First-principles data

Formula & Symmetry & System & Theory & Result \\
\hline
(110) B2 KI surface & - & 6.1 Å slab & DFT (PBE) & mean nearest-neighbour distance 3.639 angstrom; distance between the top and bottom atomic planes of the slab 3.175 angstrom; minimum nearest-neighbour distance 3.639 angstrom \\
Ni-Cu compound Ni2Cu3 & I4/mmm, No. 139 & (110) facet, 5.3 Å slab & DFT (PBEsol) & mean nearest-neighbour distance 2.449 angstrom; distance between the top and bottom atomic planes of the slab 3.520 angstrom; minimum nearest-neighbour distance 2.430 angstrom \\
titanium antimonide TiSb2 & I4/mcm, No. 140 & (101) facet, 6.5 Å slab & DFT (PBEsol) & mean nearest-neighbour distance 2.759 angstrom; distance between the top and bottom atomic planes of the slab 5.102 angstrom; minimum nearest-neighbour distance 2.710 angstrom \\
gallium aluminum phosphide Ga2AlP3 & I-4m2, No. 119 & (100) facet, 3.9 Å slab & DFT (PBEsol) & mean nearest-neighbour distance 2.287 angstrom; distance between the top and bottom atomic planes of the slab 3.389 angstrom; minimum nearest-neighbour distance 2.281 angstrom \\
tantalum niobium phosphide TaNbP2 & Imm2, No. 44 & (100) facet, 5.0 Å slab & DFT (PBE) & mean nearest-neighbour distance 2.460 angstrom; distance between the top and bottom atomic planes of the slab 3.354 angstrom; minimum nearest-neighbour distance 2.371 angstrom \\
NiTeSe & P3m1 & (11-20) surface, 7.4 Å film & DFT (PBEsol) & mean nearest-neighbour distance 2.366 angstrom; distance between the top and bottom atomic planes of the slab 5.834 angstrom; minimum nearest-neighbour distance 2.294 angstrom \\
palladium nickel germanide PdNiGe2 & Pmn21, No. 31 & (100) facet, 3.5 Å slab & DFT (PBEsol) & mean nearest-neighbour distance 2.442 angstrom; distance between the top and bottom atomic planes of the slab 2.696 angstrom; minimum nearest-neighbour distance 2.442 angstrom \\
(110) Pb5 S4 Te1 surface & I4/m, No. 87 & 6.7 Å slab & DFT (PBEsol) & mean nearest-neighbour distance 2.736 angstrom; distance between the top and bottom atomic planes of the slab 5.120 angstrom; minimum nearest-neighbour distance 2.681 angstrom \\
B6P5N & - & sheet & DFT (PBEsol) & mean nearest-neighbour distance 1.703 angstrom; thickness t measured between outermost atomic centres 0.000 angstrom; unit cell dimension a 6.184 angstrom; unit-cell parameter b 8.167 angstrom; average distance from N to its 3 nearest neighbors 1.502 angstrom; average distance from P to its 3 nearest neighbors 1.847 angstrom \\
Pd & - & slab cut parallel to the (001) plane, thickness ~10 Å, Cu replacing the outermost Pd atoms & DFT (PBE) & mean nearest-neighbour distance 2.635 angstrom; thickness t measured between outermost atomic centres 7.372 angstrom; nearest-neighbour distance from a substitution site to the rest of the slab 2.597 angstrom \\
ruthenium palladium germanide RuPdGe2 & P21, No. 4 & (100) facet, 9.8 Å slab & DFT (PBE) & mean nearest-neighbour distance 2.528 angstrom; distance between the top and bottom atomic planes of the slab 8.043 angstrom; minimum nearest-neighbour distance 2.500 angstrom \\
chromium iron antimonide CrFeSb2 & P-3m1, No. 164 & (10-10) facet, 6.8 Å slab & DFT (PBEsol) & mean nearest-neighbour distance 2.541 angstrom; distance between the top and bottom atomic planes of the slab 5.568 angstrom; minimum nearest-neighbour distance 2.538 angstrom \\